Compound  Space group  System  Theory  Remark  Result
Ta3W3Mo2  Immm  -  r²SCAN  -  calculated band gap 0.00 eV
KLiZnTe2  I-4m2  neutral Li interstitial, 25-atom cell  r²SCAN  -  largest shift of a host atom 0.583 Å
WMo2Ru3  P-6m2  (11-20) surface, 5.5 Å film  GAM  -  density of states within about 0.2 eV of the Fermi level 1.127 states/eV per atom
Ga₄N₂PAs  Amm2  substitutional Si impurity at the As site (Si(As)), 1 of 6 replaced  PBEsol+D3  doubtful: it includes the strain energy of another functional's geometry  substitution energy 1.14 eV
Th₂S₂SeH₂  R-3m  two-dimensional crystal, 2-layer  HSE06+D3(BJ)  -  calculated band gap 3.58 eV
Cs₄HF₃  Pm-3m  -  HSE06  -  calculated widest gap near the Fermi level 3.951 eV; calculated gap between filled and empty levels 3.951 eV
bcc tungsten  -  substitutional Pd impurity (Pd(W)), 1 of 32 replaced  r²SCAN  -  lattice constant a 3.167 Å; mean distance from the doped site to its 8 nearest neighbours 2.772 Å; change in volume per atom -0.104 %
Sr4Pd6Cu2SnSb7  Cm  middle pair  HSE06  doubtful: it includes the strain energy of another functional's geometry  interaction energy of the pair (negative for attraction) -0.448 eV
Ba2Ag4SnGe3  P-4m2  neutral Sn vacancy, 40-atom cell, from the pure elements  PET-MAD-S 1.6 (machine-learned potential)  -  formation energy 0.95 eV
Pb₇S₃Se₄  Cm  substitutional Cl impurity at the Se site (Cl(Se)) (site 1 of 4), 1 of 12 replaced  r²SCAN  -  substitution energy -0.19 eV
chromium nickel boride (Cr₂NiB₂)  P4/mbm  substitutional C impurity at the B site (C(B)), 1 of 16 replaced  BLYP  -  density of states within about 0.4 eV of the Fermi level 0.755 states/eV per atom
Ta₈Nb₃ intermetallic  C2/m  (110)-oriented surface, 4.4 Å thick film  HSE06  -  work function 4.11 eV
Nb3MoRu  C2/c  W substituting for Mo, 1 in 6  PBEsol  -  density of states within about 0.4 eV of the Fermi level 0.536 states/eV per atom
PdAu₄Ag₃ intermetallic  I4/mmm  (100)-oriented surface, 10.1 Å thick film  HSE06  doubtful: it includes the strain energy of another functional's geometry  surface energy 0.97 J/m²
SrRhGa₃ intermetallic  I4mm  (100)-oriented surface, 6.5 Å thick film  HSE06  -  density of states within about 0.2 eV of the Fermi level 0.525 states/eV per atom
NiSeS  R-3m  -  rVV10  -  bulk modulus 65 GPa
lutetium platinum phosphide (LuPtP)  P-6m2  (11-20)-oriented surface, 10.1 Å thick film  r²SCAN  -  mean distance to the nearest neighbour 2.519 Å; distance between the film's outermost nuclei 8.539 Å; shortest distance between two atoms 2.296 Å
sodium platinum iodide (Na₂PtI₆)  R-3  two-dimensional crystal, 2-layer  LDA  -  calculated band gap 1.23 eV
SbSe2  -  sheet  LDA  -  ionization potential 5.25 eV
La₂Au₄Ag₃ intermetallic  Fmmm  (001)-oriented surface, 14.5 Å thick film  r²SCAN  -  mean distance to the nearest neighbour 2.896 Å; distance between the film's outermost nuclei 12.21 Å; shortest distance between two atoms 2.751 Å
Ba2Sr7  P-3m1  (10-10) surface, 11.6 Å film  HISS  -  calculated band gap 0.00 eV
Pt₄Cu₃AgBi₈ intermetallic  P-3m1  -  r²SCAN  -  density of states within about 0.4 eV of the Fermi level 0.382 states/eV per atom; energy of mixing from PtAgBi2 and PtCuBi2 in the P-3m1 structure 11.82 meV/atom
hafnium zirconium selenide (Hf₃ZrSe₁₂)  Cm  -  HSE06+D3  -  volume 23.9 Å³ per atom
MgLa2YO  P4/mmm  S substituting for O, 1 in 6  BEEF-vdW  -  density of states within about 0.4 eV of the Fermi level 0.949 states/eV per atom